Relaxed structures from a DFT study of Ag on Zn's site next to a vacancy of Zn in ZnO (P63mc)

They can include metastable forms, forms that only their symmetry keeps from distorting, and reference structures, such as a clean host or a free molecule. Many lattices were held, and may come from another functional. Learned potentials proposed many of the starting structures, and made any amorphous part.

A supercell with the defect (1 Ag, 70 O and 68 Zn atoms, charge -1), relaxed in r2SCAN:
139
Lattice="0 11.2078 -5.2115 8.0885 -8.4059 -5.2115 -8.0885 -8.4059 -5.2115" pbc="T T T"
O -0.066 -3.754 -13.774
O -0.058 -9.427 -13.64
Zn 0.04 -1.975 -13.064
Zn 3.201 -1.973 -13.055
Zn -0.121 -7.56 -12.973
Zn -1.572 -4.663 -13.047
Zn -3.238 -1.871 -13.033
O -0.01 -13.013 -11.097
O 1.619 -10.26 -11.058
O -3.239 -7.472 -11.052
O -1.645 -4.66 -11.067
O -0.01 -1.878 -11.078
O 3.247 -1.875 -11.071
O -3.266 -1.825 -11.053
O -1.645 -10.277 -11.037
O -0.035 -7.502 -11.017
O 3.267 -7.502 -11.013
O -1.616 0.938 -11.042
O 1.615 0.913 -11.049
O 4.849 0.94 -11.038
O -4.871 1.03 -10.988
O 1.62 -4.693 -10.847
Zn -0.046 -14.875 -10.469
Zn 1.613 -6.541 -10.474
Zn 0.021 -3.768 -10.473
Zn 3.216 -3.763 -10.469
Zn -1.63 -12.142 -10.4
Zn 1.623 -12.133 -10.44
Zn -0.01 -9.368 -10.413
Zn -1.627 -6.513 -10.421
Zn -3.238 -3.702 -10.441
Zn 1.614 -0.973 -10.444
Zn -1.612 -0.944 -10.442
Zn 4.849 -0.94 -10.43
Zn -4.87 -0.845 -10.395
Zn -3.216 1.894 -10.411
Zn 0.009 1.863 -10.429
Zn 3.222 1.864 -10.429
Zn 6.451 1.898 -10.41
Ag -6.466 2.426 -9.931
O -4.784 4.655 -8.558
O 1.621 -12.164 -8.464
O -4.83 -6.522 -8.496
O -3.206 -3.763 -8.465
O 6.445 -3.765 -8.462
O -6.47 -3.728 -8.463
O -1.591 -0.934 -8.458
O 1.62 -0.941 -8.46
O 1.614 4.707 -8.459
O -1.602 -12.162 -8.428
O -3.252 -9.359 -8.428
O -0.007 -9.371 -8.434
O 3.236 -9.367 -8.433
O -1.611 -6.553 -8.447
O 1.612 -6.581 -8.439
O 4.844 -6.557 -8.447
O -0.024 -3.738 -8.445
O 3.257 -3.737 -8.441
O -4.785 -1.022 -8.431
O 4.836 -0.933 -8.449
O -3.206 1.852 -8.431
O 0.012 1.882 -8.448
O 3.215 1.879 -8.447
O 6.437 1.853 -8.431
O -1.611 4.674 -8.437
O 4.842 4.667 -8.443
O -6.472 1.339 -8.341
Zn -4.847 -4.653 -7.855
Zn 1.614 -4.683 -7.903
Zn -1.629 -10.299 -7.81
Zn 1.616 -10.31 -7.82
Zn 4.856 -10.294 -7.808
Zn -3.235 -7.48 -7.844
Zn 0.002 -7.495 -7.821
Zn 3.223 -7.49 -7.825
Zn -1.602 -4.692 -7.804
Zn 4.838 -4.696 -7.81
Zn -3.17 -1.915 -7.805
Zn 0.011 -1.892 -7.83
Zn 3.231 -1.889 -7.825
Zn 6.419 -1.916 -7.805
Zn -6.463 -1.845 -7.834
Zn -4.737 0.844 -7.756
Zn -1.589 0.926 -7.82
Zn 1.612 0.919 -7.832
Zn 4.819 0.93 -7.819
Zn -3.283 3.742 -7.83
Zn 0.005 3.754 -7.831
Zn 3.221 3.753 -7.835
Zn -1.619 6.543 -7.811
Zn 1.611 6.566 -7.804
Zn -4.885 -10.253 -7.743
O -6.466 -7.255 -6.027
O -3.208 -7.464 -5.877
O 6.449 -7.461 -5.877
O 1.617 -4.656 -5.874
O -4.835 -4.609 -5.888
O -3.209 3.743 -5.851
O 0.011 3.769 -5.853
O 3.223 3.771 -5.856
O 0.004 -7.477 -5.834
O 3.231 -7.477 -5.837
O -1.605 -4.67 -5.822
O 4.843 -4.668 -5.827
O -3.206 -1.871 -5.825
O 0.003 -1.866 -5.849
O 3.233 -1.861 -5.845
O -1.611 0.933 -5.841
O 1.617 0.943 -5.85
O -1.588 6.581 -5.833
O 1.616 6.597 -5.828
O 0.018 9.437 -5.772
Zn -4.799 -6.47 -5.254
Zn -0.004 1.901 -5.254
Zn 3.241 1.9 -5.259
Zn -1.609 -6.539 -5.197
Zn 1.618 -6.516 -5.235
Zn 4.847 -6.538 -5.206
Zn -3.22 -3.735 -5.185
Zn 0.015 -3.729 -5.201
Zn 3.223 -3.728 -5.209
Zn -4.841 -0.963 -5.198
Zn -1.598 -0.929 -5.192
Zn 1.615 -0.935 -5.234
Zn 4.837 -0.928 -5.194
Zn -3.226 1.889 -5.21
Zn -1.616 4.703 -5.226
Zn 1.617 4.722 -5.221
Zn 0.017 7.564 -5.182
O 1.62 -0.933 -3.261
O -0.019 1.882 -3.28
O -3.251 -3.751 -3.215
O -0.002 -3.696 -3.214
O 3.232 -3.704 -3.219
O -1.602 -0.954 -3.216
Zn 1.621 0.948 -2.743
Zn -1.619 0.925 -2.631
Zn -0.003 3.751 -2.64
Zn 0.035 -1.837 -2.523
